First-principles data

crystal  symmetry  system  theory  result
orthorhombic MgTe$_2$ (magnesium ditelluride)  Pnnm, no. 58  -  r²SCANh  enthalpy of formation -0.71 eV atom⁻¹
hexagonal InMoS$_2$  P$\bar{6}$m2, no. 187  -  DFT (LDA)  magnetic moment 0.00 μB/atom
orthorhombic GeAsSe  Pnna, no. 52  -  HSE06+D3  calculated energy gap 1.98 eV
triclinic Bi$_2$MnFeO$_6$  P1, no. 1  wavelength: 193  HSE06 with independent particles  HSE06 absorption coefficient at 193 nm 83.53 per μm; ε$_∞$ (HSE06-IPA) 5.53
cubic Ca$_4$Ta$_6$O$_{19}$  I23, no. 197  -  hybrid DFT (HSE06)  magnetic moment 0.00 μB/atom
rhombohedral HgBe$_4$TeSe$_3$  R3m, no. 160  -  DFT (r2SCAN)  enthalpy of formation -0.65 eV atom⁻¹
hexagonal Mn$_2$SbTe (11$\bar{2}$3)  P$\bar{6}$m2, no. 187  -  DFT (r2SCAN)  work function φ 4.49 eV
Be2TeSe  I-42d  -  an optimally tuned hybrid (PBE-based)  optimally tuned short-range exact-exchange fraction 36.0 %; quadratic spread of the Wannier function used to tune the functional 2.91 Å²